First-principles data

amorphous GaZnO_x (Ga/Zn = 1/5), Zn atom (bonded to 4 O; 2.27 Å from the defect) at an O vacancy (charge +2; the missing O was bonded to 5 Zn; nearest metals Zn at 2.3 Å, Zn at 2.3 Å, Zn at 2.4 Å, Zn at 2.6 Å and Zn at 2.7 Å) by LAK on r²SCAN geometries (remark: such values missed their lab check; a learned potential made the glass; includes a lasting rearrangement of the glass; the sign means little, as η is near 1) => nuclear quadrupole coupling constant C_Q of ⁶⁷Zn 13.9 MHz
amorphous GaZnO_x (Ga/Zn = 1/1), Zn atom (bonded to 4 O; 3.06 Å from the defect) at interstitial H (charge -1; as a hydroxyl; nearest metals Zn at 2.4 Å, Ga at 2.5 Å, Ga at 2.6 Å, Zn at 2.6 Å and Ga at 2.9 Å) by LAK on r²SCAN geometries (remark: such values missed their lab check; a learned potential made the glass; metals trap two of the electrons) => nuclear quadrupole coupling constant C_Q of ⁶⁷Zn 17.0 MHz
amorphous Ga-Zn oxide (Ga:Zn = 1:2), Zn atom (neighbours O at 1.95, 1.96 and 2.05 Å; H at 1.64 Å; nearest metal Zn at 2.65 Å; 1.64 Å from the defect) at an O vacancy holding two H (charge +2; as one H on metal and a hydroxyl; the missing O was bonded to 1 Ga and 3 Zn; nearest metals Zn at 1.7 Å, Zn at 2.0 Å, Zn at 2.9 Å, Ga at 3.0 Å and Zn at 3.1 Å) by HSE06 on r²SCAN geometries (remark: such values missed their lab check; a learned potential made the glass; includes a lasting rearrangement of the glass) => nuclear quadrupole coupling constant C_Q of ⁶⁷Zn 15.7 MHz, asymmetry parameter η of the electric field gradient tensor 0.83
a-In–Ga–Zn–O with cation ratio In:Ga:Zn = 2:1:3, Zn atom (bonded to 4 O; 3.25 Å from the defect) at an O vacancy (charge 0; the missing O was bonded to 3 In and 1 Zn; nearest metals In at 2.2 Å, In at 2.3 Å, Zn at 2.4 Å, Zn at 3.2 Å and Zn at 3.2 Å) by HSE06 on r²SCAN geometries (remark: such values missed their lab check; a learned potential made the glass; it may ionize in a larger cell; includes a lasting rearrangement of the glass; the sign means little, as η is near 1) => nuclear quadrupole coupling constant C_Q of ⁶⁷Zn 20.3 MHz
a-In–Ga–Zn–O with cation ratio In:Ga:Zn = 1:3:6, Zn atom (bonded to 4 O; to 5 O without the defect; 3.78 Å from the defect) at an O vacancy with one H 4.0 Å away (charge -1; as H on metal; the missing O was bonded to 2 Ga and 2 Zn; the metals nearest to the vacant site are Ga at 1.3 Å, Zn at 1.8 Å, Zn at 2.0 Å, Zn at 3.1 Å and Ga at 3.6 Å) by r2SCAN (remark: such values missed their lab check; a learned potential made the glass; metals trap two of the electrons, and in HSE06 such forms are almost never as stable as charge +1; includes a lasting rearrangement of the glass) => nuclear quadrupole coupling constant C_Q of ⁶⁷Zn -13.4 MHz, asymmetry parameter η of the electric field gradient tensor 0.55
amorphous InZnO_x (In/Zn = 1/2), Zn atom (bonded to 4 O; 2.57 Å from the defect) at interstitial H (charge +1; as a hydroxyl; nearest metals Zn at 2.4 Å, Zn at 2.4 Å, Zn at 2.5 Å, Zn at 2.6 Å and In at 2.6 Å) by r2SCAN (remark: such values missed their lab check; a learned potential made the glass) => nuclear quadrupole coupling constant C_Q of ⁶⁷Zn 29.9 MHz, asymmetry parameter η of the electric field gradient tensor 0.45
a-InGaZnO4 cooled at a rate of 270 × 10¹² K/s, Zn atom (bonded to 4 O; 3.82 Å from the defect) at two interstitial H from a split H2 (charge 0; as one H on metal and a hydroxyl; the metals nearest to either H are Zn at 1.7 Å, In at 2.1 Å, Zn at 2.5 Å, Zn at 2.5 Å and In at 2.7 Å) by LAK on r²SCAN geometries (remark: such values missed their lab check; a learned potential made the glass) => nuclear quadrupole coupling constant C_Q of ⁶⁷Zn 23.4 MHz
a-In–Ga–Zn–O with cation ratio In:Ga:Zn = 1:1:2, Zn atom (bonded to 3 O and 1 H; to 4 O without the defect; 1.68 Å from the defect) at an O vacancy holding two H (charge 0; as two H on metals; the missing O was bonded to 1 In, 1 Ga and 2 Zn; nearest metals In at 2.1 Å, Zn at 2.1 Å, Zn at 2.1 Å, Ga at 2.5 Å and Zn at 3.4 Å) by HSE06 on r²SCAN geometries (remark: such values missed their lab check; a learned potential made the glass) => nuclear quadrupole coupling constant C_Q of ⁶⁷Zn 8.3 MHz